Computed values

formula, case, functional, remark, result
Si0.5Ge0.5(100) (2×1) reconstruction with one Cl on each atom of the dimers, "etch step (*Ge)2GeCl2 + Cl2(g) → (*Ge)GeCl3 + *GeCl (Cl2 breaking the Ge-Ge back bond; once the site has reacted with 1 Cl2), at a site where one Ge atom starts bonded to Cl at 2.14, Cl at 2.25, Ge at 2.43, Ge at 2.53 Å, 1.22 nm² cell", transition-state theory on RPBE//r²SCAN+rVV10, r2SCAN+rVV10 missed its lab check on barriers; a lower path may exist; includes the strain of a crowded layer; one random arrangement of the alloy, "log10 of the rate per vacant site in s⁻¹ for barrier crossing from the gas phase, 1 Torr and 25 °C -17.2; log10 of the rate per vacant site in s⁻¹ for barrier crossing from the gas phase, 1 Torr and 250 °C -8.8; log10 of the rate per vacant site in s⁻¹ for barrier crossing from the gas phase, 1 Torr and 600 °C -4.1"
"bilayer-stepped 4H-SiC(0001), otherwise H-saturated", "reaction GeH4(g) → GeH3* + H* (dissociative adsorption; GeH3 goes to the C atom and H to the Si atom) at an atom of a step's edge and a top atom bonded to it (bare C and bare Si), slab model with a 2.62 nm² lateral cell", transition-state theory on RPBE//r²SCAN+rVV10, r2SCAN+rVV10 missed its lab check on barriers, "log₁₀ of the rate of crossing the barrier from the gas, per free site, in s⁻¹, at p = 1 Torr and T = 1100 °C 1.0; log₁₀ of the rate of crossing the barrier from the gas, per free site, in s⁻¹, at p = 1 Torr and T = 1350 °C 1.3; log₁₀ of the rate of crossing the barrier from the gas, per free site, in s⁻¹, at p = 1 Torr and T = 1600 °C 1.6"